First-principles data

r²SCAN+rVV10 gives rubidium niobium bismuth antimonide (Rb₇NbBi₂Sb₂) (P2₁) (temperature: 300) a maximum directional lattice thermal conductivity at 300 K from the Boltzmann transport equation with r2SCAN of 0.29 W/mK, an isotropic average of the lattice thermal conductivity tensor at 300 K without isotopic disorder (phonon Boltzmann equation, r2SCAN meta-GGA) of 0.28 W/mK, a four-phonon scattering rate of heat-carrying phonons normalized to their total rate at 300 K (Boltzmann equation, r2SCAN functional) of 10.1 %, a Λ at κ_cum/κL = 0.5 (r2SCAN phonon BTE, 300 K) of 13.8 nm, a lattice thermal conductivity along the a axis at 300 K from the Boltzmann transport equation with r2SCAN of 0.27 W/mK and a lattice thermal cond. κ_latt ∥ b (T = 300 K, r2SCAN, Boltzmann eq.) of 0.29 W/mK.
r²SCAN gives BC₂P (I-42d) (temperature: 300, grain: 20) a maximum directional lattice thermal conductivity at 300 K from the Boltzmann transport equation with r2SCAN of 408.42 W/mK, an isotropic average of the lattice thermal conductivity tensor at 300 K without isotopic disorder (phonon Boltzmann equation, r2SCAN meta-GGA) of 431.97 W/mK, a four-phonon scattering rate of heat-carrying phonons normalized to their total rate at 300 K (Boltzmann equation, r2SCAN functional) of 0.8 %, a Λ at κ_cum/κL = 0.5 (r2SCAN phonon BTE, 300 K) of 513.7 nm, a lattice thermal conductivity along the a axis at 300 K from the Boltzmann transport equation with r2SCAN of 387.58 W/mK and a lattice thermal cond. κ_latt ∥ b (T = 300 K, r2SCAN, Boltzmann eq.) of 387.58 W/mK.